Computed values

At the r²SCAN+U level, Sr2MnTaO6 (P21/c) shows a nearest neighbours (Mn–O) of 1.93 Å, a nearest neighbours (Ta–O) of 1.97 Å and a nearest neighbours (Sr–O) of 2.55 Å.
According to r²SCAN+U, Sr2FeTeO6 (P-1) has a nearest neighbours (Te–O) of 1.92 Å, a nearest neighbours (Fe–O) of 2.03 Å and a nearest neighbours (Sr–O) of 2.52 Å.
According to r²SCAN+U, Ni<sub>6</sub>O<sub>7</sub> (#2) has a nearest neighbours (Ni–O) of 1.87 Å.
According to r²SCAN+U, Ag<sub>3</sub>CoF<sub>6</sub> (#14) has a nearest neighbours (Co–F) of 1.88 Å and a nearest neighbours (Ag–F) of 2.36 Å.
According to r²SCAN+rVV10, Cu<sub>2</sub>CdSnTe<sub>3</sub>Se (#8) has a nearest neighbours (Cu–Se) of 2.42 Å, a nearest neighbours (Cu–Te) of 2.56 Å, a nearest neighbours (Sn–Se) of 2.61 Å and a nearest neighbours (Cd–Se) of 2.67 Å.
According to r²SCAN+rVV10, InSn<sub>2</sub>Br<sub>5</sub> (#140) has a nearest neighbours (Sn–Br) of 2.77 Å and a nearest neighbours (In–Br) of 3.48 Å.
According to r²SCAN+rVV10, Al(OH)2I·2H2O (C2/c) has a nearest neighbours (O–H) of 0.96 Å, a nearest neighbours (Al–O) of 1.85 Å and a nearest neighbours (H–I) of 2.49 Å.
According to DFT (r2SCAN), barium tungstate (#11) has a nearest neighbours (W–O) of 1.78 Å and a nearest neighbours (Ba–O) of 2.64 Å.
According to r²SCAN+U, Co<sub>2</sub>(SeO<sub>3</sub>)F<sub>2</sub> (#62) has a nearest neighbours (Se–O) of 1.70 Å and a nearest neighbours (Co–F) of 2.05 Å.
According to DFT (r2SCAN), SrNb<sub>4</sub>O<sub>11</sub> (#182) has a nearest neighbours (Nb–O) of 1.96 Å and a nearest neighbours (Sr–O) of 2.53 Å.
According to DFT (r2SCAN), SrHf(BO<sub>3</sub>)<sub>2</sub> (#148) has a nearest neighbours (B–O) of 1.37 Å, a nearest neighbours (Hf–O) of 2.08 Å and a nearest neighbours (Sr–O) of 2.57 Å.
According to r²SCAN+rVV10, ordered Ba<sub>0.8</sub>Sr<sub>0.2</sub>S (#71) has a nearest neighbours (Sr–S) of 3.07 Å and a nearest neighbours (Ba–S) of 3.14 Å.